Calculated properties

When interstitial W in orthorhombic Sb2Se3 (space group Pnma) is calculated with DD-RSH-CAM, the d$_{min}$(W–Se), q = +6 is 2.29 Å, the d$_{min}$(W–Se), q = +5 is 2.28 Å, the d$_{min}$(W–Se), q = +4 is 2.38 Å, the d$_{min}$(W–Se), q = +3 is 2.55 Å, the d$_{min}$(W–Se), q = -1 is 2.45 Å and the d$_{min}$(W–Se), q = -2 is 2.53 Å.
When the surface reaction CH$_{4}$(ads) → CH$_{3}$(ads) + H(ads) on Al/Co-terminated CoAl(110) initially covered with AlCl at 4.4 per nm² (periodic surface cell of 0.91 square nanometres) is calculated with harmonic transition-state theory on optB88-vdW//rev-vdW-DF2 (remark: the same calculation in rev-vdW-DF2 missed its lab check on clean surfaces' barriers), the log10 of the reverse reaction rate per site in s⁻¹ at unit coverages and 300 °C is 5.5 and the log10 of the reactive sticking coefficient at 300 °C, neglecting site blocking by the layer is -5.2.
When a Ti-for-Hf substitution next to a missing O atom (Ti$_{Hf}$–V$_{O}$) in o-hafnium oxide (space group Pca2$_{1}$, no. 29) (charge -1, spin 1/2, on the O site with 4 Hf at a mean 2.18 Å, about C1 symmetry, nucleus: O with 1 Ti at 2.09 Å and 3 Hf at 2.15 to 2.27 Å, 2.09 Å from the atom with the most spin) is calculated with HSE06 (remark: the electron may be partly the host's own), the oxygen-17 hyperfine interaction tensor eigenvalue closest to zero is -0.19 MHz, the ¹⁷O A-tensor eigenvalue of intermediate magnitude is 3.84 MHz, the ¹⁷O A-tensor eigenvalue of largest magnitude is 5.32 MHz and the core contribution to the ¹⁷O Fermi contact term is -0.34 MHz.
When a vanadium-for-Si substitution next to interstitial H in 4H-silicon carbide (Si_k site, net magnetic moment 1 μB when the charge is -1 and 2 μB when it is -2) is calculated with HSE06, the (1-/2-) CTL above the VBM is 2.49 eV and the (1-/2-) CTL below the CBM is 0.65 eV.
We ran BEEF-vdW on rescaled rev-vdW-DF2 geometries on one Pd dopant at a first-layer Nb lattice site of the Nb(110) slab (remark: the same calculation in rev-vdW-DF2 missed its lab check on pure metals) and found that its substitution energy of Pd for Nb relative to bulk Pd and bulk Nb is -1.06 eV and its energy change on moving the impurity to this site from an equivalent site 4.6 Å below the surface is -0.32 eV.
We ran transition-state theory on rev-vdW-DF2//r²SCAN+rVV10 on the etch step HCl(g) → Cl (on 1 Ti) + H (on 1 O), with the surface's Ti-F formed (HCl splitting its H-Cl bond, starting over Ti and O) on fluorinated anatase TiO2(001), with 4.7 terminal F per nm² (1.28 nm² cell) (remark: not checked against measurements) and found that its log10 of the gas-surface reaction rate per open site in s⁻¹ at 1 Torr and 25 °C, gas phase as the initial state is 2.9, its log10 of the gas-surface reaction rate per open site in s⁻¹ at 1 Torr and 250 °C, gas phase as the initial state is 3.0, its log10 of the gas-surface reaction rate per open site in s⁻¹ at 1 Torr and 600 °C, gas phase as the initial state is 3.2 and its log10 of the rate constant (s⁻¹) from the adsorbed state at 25 °C is 10.4.
When gaseous Te(NH2)(OtBu) (name: amido(tert-butoxo)tellurium) is calculated with PBE0-D3(BJ)//ωB97X-D3(BJ) (remark: not checked against measurements), the vertical ionization energy is 7.88 eV, the adiabatic ionization energy is 7.48 eV, the EA_ad is 0.71 eV and the first VDE of the corresponding monoanion is 2.17 eV.
We ran HSE06 on N on Si's site next to Pt on Si's site in diamond cubic Si (space group Fd-3m) (net spin 0 μB at charge +1 and 1 μB at charge 0) (remark: one charge is never the lowest (negative U); such values missed their lab check) and found that its PL FWHM (0 K, electron capture, initial charge +1) is 0.12 eV and its emission linewidth at 0 K for hole capture by the 0 charge state is 0.12 eV.
We ran HSE06 on interstitial H near the interface of SiO2 on the polar faces of Al0.25Ga0.75N (4.8 Å into the Al0.25Ga0.75N from interface 2, the N face, (000-1), of Al0.25Ga0.75N against SiO2, bonded to 1 N at charge +1, bonded to 3 Al at charge -1, Fermi level at the VBM of Al0.25Ga0.75N, against H2 molecules) (remark: one site in one model; not checked against measurements) and found that its ΔE$_{f}$, charge state +1 is -0.91 eV, its ΔE$_{f}$, charge state 0 is 2.87 eV and its ΔE$_{f}$, charge state -1 is 4.57 eV.
When polar orthorhombic (Pca21) Hf0.5Zr0.5O2 with Mg on 6.25% of the cation sites and W on 6.25% of the cation sites (stress-free, one quasi-random Hf14Zr14Mg2W2O64 cell, single domain, axis 1 the long one and 3 along the polarization as counted from fluorite) is calculated with r²SCAN+rVV10 (remark: not checked against measurements), the elastic modulus C11 is 346 GPa, the elastic modulus C22 is 380 GPa, the elastic modulus C33 is 373 GPa, the elastic modulus C23 is 122 GPa, the elastic modulus C13 is 96 GPa and the elastic modulus C12 is 132 GPa.
We ran DD-RSH-CAM on a Si-for-Te substitution (Si$_{Te}$) in cubic CdMg$_{3}$Te$_{4}$ (space group P-43m, no. 215) (ordered phase of the alloy) (remark: a further charge may be stable) and found that its most positive thermodynamically stable charge state is 4 e and its lowest thermodynamically stable charge state is -2 e.
When an O atom (bonded to 3 Ga; to 3 Ga and 1 Zn without the defect; 2.38 Å from the defect) at an O vacancy holding one H (charge +1; as H on metal; the missing O was bonded to 3 In and 1 Ga; nearest metals In at 2.3 Å, In at 2.4 Å, Ga at 2.4 Å, In at 2.5 Å and Ga at 2.8 Å) in amorphous indium gallium zinc oxide with an atomic ratio of In:Ga:Zn = 2:3:1 is calculated with HSE06 on r²SCAN geometries (remark: such values missed their lab check; a learned potential made the glass), the ¹⁷O QCC (C_Q) is 5.96 MHz.
We ran a mean-field microkinetic model on optB88-vdW//rev-vdW-DF2 (worse than guessing on published processes) on thermal ALD of Ni on Ni(111) from NiCp(NO), then O2, then CH3OH (doses: 10 Pa for 2 s then 100 Pa for 10 s then 100 Pa for 10 s, with 5 s purges) (remark: this model missed its lab check; the model has no sink for the precursor's carbon, so any that stays limits growth; saturation is unsure, as dense layers rebuild the surface) and found that its bottom of the ALD process temperature window, scan of 50–400 °C is 250 °C.
When a Sr-for-Zr substitution (Sr$_{Zr}$) in monoclinic zirconia (charge -1, spin 1/2, about C1 symmetry, nucleus: Zr with 7 O at 1.98 to 2.34 Å, 2.11 Å from the atom with the most spin) is calculated with DD-PBE0 on HSE06 geometries (remark: this charge is never the stable one; the isotropic part lacks core polarization), the anisotropic component (A∥ − A$_{iso}$)/2 of the ⁹¹Zr hyperfine tensor is -1.05 MHz.
When MoOI$_{2}$* dissociation to MoI$_{2}$* and O* on Mo/Si-terminated t-MoSi$_{2}$(110) is calculated with optB88-vdW//rev-vdW-DF2 (remark: the same calculation in rev-vdW-DF2 missed its lab check), the E$_{a}$ from the adsorbed reactant is 1.05 eV.
When gaseous AsBr (name: arsenic monobromide) is calculated with G0W0@ωB97X-D3(BJ)//ωB97X-D3(BJ) (remark: not checked against measurements), the E$_{B}$ of occupied level 7 (numbered from the HOMO, degenerate levels grouped) is 24.7 eV.
When the etch step (*Si)2SiCl2 + HCl(g) → (*Si)SiCl3 + *SiH (HCl breaking the Si-Si back bond; once the site has reacted with 1 Cl2) on Si0.5Ge0.5(100)-(2×1), with one Cl on each dimer atom (at the Si that starts bonded to Cl at 2.04, Cl at 2.06, Si at 2.33 and Si at 2.33 Å, whose 2.33 Å bond breaks, 1.22 nm² cell) is calculated with HSE06-D3(BJ)//r²SCAN+rVV10 (remark: r2SCAN+rVV10 missed its lab check on barriers; includes the strain of a crowded layer; one random arrangement of the alloy), the energy barrier from the adsorbed reactants to the transition state is 1.88 eV, the E$_{TS}$ (relative to separated reactants) is 1.70 eV, the reverse activation energy is 2.41 eV and the effective barrier (largest energy rise from an earlier to a later state along the pathway) is 1.88 eV.
We ran PBEsol on a 6-atom Re cluster on bare cubic TaN(100), distorted (lowest flat-lying form) (remark: a soft, vacancy-free slab, unlike the real crystal; the flat form isn't level) and found that its d$_{min}$(Re-Re) in the cluster is 2.37 Å, its minimum distance to surface N atoms is 1.97 Å, its q$_{B}$(cluster) is -0.53 e, its total Hirshfeld spin moment of the cluster is 0.0 μB and its metal–support adhesion energy of the whole cluster, with the free cluster held in its adsorbed shape (positive if bound) is 17.33 eV.
We ran HSE06 on interstitial H near the interface of amorphous Al2O3 on ZnO(11-20) (1.9 Å into the amorphous Al2O3 from interface 1, bonded to 1 O at charge +1, bonded to 1 Al at charge -1) (remark: one site in one model; one charge is only metastable; this method missed its lab check; includes rebonding) and found that its 1D configuration coordinate offset ΔQ, charge states +1/-1 is 9.7 amu^½ Å.
We ran rev-vdW-DF2 on Ir(acac)(CO)2 adsorbed on Ir(211) precovered with 2.2 Si per nm² (1.82 nm² cell, acac: acetylacetonate) and found that its shortest Ir-Si distance (adsorbate Ir, surface Si) is 2.38 Å, its shortest Ir-Ir bond length at the adsorbate/surface interface is 2.80 Å, its shortest C-Ir distance (adsorbate C, surface Ir) is 1.96 Å, its shortest O-Ir distance (adsorbate O, surface Ir) is 2.11 Å, its shortest O-Si distance (adsorbate O, surface Si) is 1.93 Å and its longest C-C bond length in the adsorbate is 1.51 Å.
When NH$_{3}$-assisted hydrolysis of the Ge–Ge bond in the germanium cluster model GeH(GeH$_{3}$)(OH)-GeH$_{3}$ in aqueous solution (plus 3 explicit H2O, etchant conc. 1 M, proceeding associatively) is calculated with LC-ωPBE-D3(BJ)/SMD//B3LYP-D4 (remark: this method missed its lab check; in ωB97M-V/SMD it lies below a neighboring minimum, so is no barrier from that side), the first transition-state free energy with respect to infinitely separated reactants (germanium–oxygen bond formation and hydrogen transfer, 25 °C) is 49.8 kJ mol⁻¹.
We ran r²SCAN+rVV10 on rev-vdW-DF2 geometries on an ordered monolayer of the phosphonic acid C7H9O3P (R-PO(OH)2 → RPO3H* + ½ H2, R = benzyl) on clean tungsten (110) surface (4.72 molecules per square nanometre, with 2 in the computational cell) (remark: not checked against measurements) and found that its reaction energy per molecule relative to the uncoated surface and gas-phase molecules (negative = favorable) is -3.24 eV and its substrate workfunction (WF) before SAM deposition is 5.01 eV.
When a germanium vacancy (V_Ge) in the vicinity of the Ge(001)-HfO$_{2}$ interface (1.8 Å into the germanium beneath its HfO$_{2}$-covered top (001) surface (interface 1), position bonded to 4 Ge) is calculated with HSE06 (remark: one site in one model; the defect moves or rebonds away from this site; includes a wider rearrangement of the stack; this method missed its lab check), the effective correlation energy U for defect charge q = +3 is 0.07 eV.
We ran LDA on wurtzite AlN with Ca on 8.33% of the cation sites and Zr on 8.33% of the cation sites ((0001) film at +3% biaxial strain, one quasi-random Al40Ca4Zr4N48 cell, uniform polarization reversal through the layered hexagonal structure) (remark: the same calculation in r2SCAN+rVV10 missed its lab check; real films switch at far lower fields) and found that its intrinsic coercive field for forward switching, from the steepest slope of the energy path is 15.8 MV/cm and its theoretical intrinsic coercivity from the steepest slope of the polarization-reversal path, backward is 15.5 MV/cm.
When the reactant-side complex (gas-phase oxidative addition, RhCl(PF₃) + PH₃ → RhH(PH₂)Cl(PF₃)) (triplet) is calculated with PW6B95-D3(BJ)//ωB97X-D3(BJ) (remark: not checked against measurements), the H − H(separated reactants) at 298 K is -94.7 kJ mol⁻¹.
We ran PBE0-D3(BJ)/SMD//B3LYP-D4 on the HF$_{2}$⁻-mediated cleavage of the Si(CH$_{3}$)$_{2}$-O Si-O bond in ring Si(CH$_{3}$)$_{2}$O(SiH$_{2}$O)$_{3}$ (low-k organosilicate cluster model), in water (plus 3 explicit H2O, etchant conc. 1 M, proceeding associatively) (remark: this method missed its lab check) and found that its ΔG‡ at 25 °C (maximum rise in G from the reactants or any prior minimum) is 79.6 kJ mol⁻¹ and its log10(k$_{Eyring}$/s⁻¹) per bond at 25 °C with 1 mol/L etchant is -1.2.
When cubic aluminum nitride (space group F-43m, no. 216) (pure shear stress on the (111) plane in the [-1-12] direction) is calculated with PBEsol (remark: past the first instability in r2SCAN), the shear component of the Cauchy stress at an imposed shear strain of 21% is 24.1 GPa, the shear component of the Cauchy stress at an imposed shear strain of 24.5% is 27.8 GPa, the shear component of the Cauchy stress at an imposed shear strain of 28% is 30.5 GPa, the shear component of the Cauchy stress at an imposed shear strain of 31.5% is 32.2 GPa, the shear component of the Cauchy stress at an imposed shear strain of 35% is 32.6 GPa and the shear component of the Cauchy stress at an imposed shear strain of 38.5% is 31.8 GPa.
When an O atom (bonded to 1 Ga and 2 Zn; 3.00 Å from the defect) at interstitial H (charge +1; as a hydroxyl; nearest metals Zn at 2.2 Å, Zn at 2.5 Å, Ga at 2.7 Å, Zn at 2.7 Å and Ga at 2.8 Å) in amorphous Ga-Zn oxide (Ga:Zn = 1:1) is calculated with LAK on r²SCAN geometries (remark: such values missed their lab check; a learned potential made the glass; includes a lasting rearrangement of the glass), the ¹⁷O QCC (C_Q) is 4.51 MHz.
We ran HSE06 on an Al-for-Sn substitution next to a N-for-O substitution (Al$_{Sn}$–N$_{O}$) in rutile tin dioxide (charge -1, spin 1/2, about C2v symmetry, nucleus: Al with 5 O at 1.92 to 1.97 Å and 1 N at 2.03 Å, part of the defect, 2.03 Å from the atom with the most spin) and found that its ²⁷Al C$_{Q}$ is 4.00 MHz, its η$_{Q}$ is 0.62, its Voronoi spin population of the atom is -0.005 electrons, its spin-up minus spin-down s occupation in the atom's PAW sphere is -0.003 electrons, its PAW-sphere p spin population of the atom is -0.004 electrons and its integrated d spin density inside the atomic PAW sphere is -0.001 electrons.
When a free-standing (0001) slab, 0.7 nm thick, of hexagonal titanium (space group P6$_{3}$/mmc, no. 194) (3-layer slab at 300 K, current in the [11-20] direction) is calculated with PBEsol on rescaled r²SCAN geometries (remark: not checked against measurements; functionals differ widely on its moments), the ballistic-limit G/W (chemical potential shift Δμ = -0.2 eV) is 9.50 G₀/nm, the ballistic-limit G/W (chemical potential shift Δμ = -0.1 eV) is 9.44 G₀/nm, the ballistic-limit G/W (chemical potential shift Δμ = +0.1 eV) is 11.2 G₀/nm and the ballistic-limit G/W (chemical potential shift Δμ = +0.2 eV) is 11.3 G₀/nm.
When one impact of a neutral 50 eV Ar atom on reconstructed, unterminated β-Si$_{3}$N$_{4}$(0001) slab (normal incidence, aimed 0.1 Å from the highest atom (N), path passing 0.10 Å from N at the top and 1.47 Å from Si 0.6 Å below the top, slab at 0 K) is calculated with r²SCAN molecular dynamics (remark: one trajectory, not a mean), the distance of closest approach between the projectile and any N atom is 1.27 Å, the distance of closest approach between the projectile and any Si atom is 1.93 Å, the max. recoil energy (target Si atoms) is 3.08 eV and the max. recoil energy (target N atoms) is 21.69 eV.
We ran rev-vdW-DF2 on adsorbed SiHCl$_{2}$ on dmap-precovered (1.9 nm⁻²) Ni/Si-terminated NiSi(111) (1.54 nm² cell, dmap: 1-dimethylamino-2-propoxide) (remark: the layer has a lower arrangement that the search missed) and found that its total net Bader charge summed over the adsorbate atoms is -0.46 e, its ΔWF on adsorption is 0.87 eV and its highest-frequency harmonic mode of the adsorbate is 2150 cm^-1.